Calculations on La<sub>14</sub>YAl in P4/mmm with r2SCAN meta-GGA yield a mean density of states in a window of roughly ±0.4 eV centred on E<sub>F</sub> of 1.439 states/eV per atom.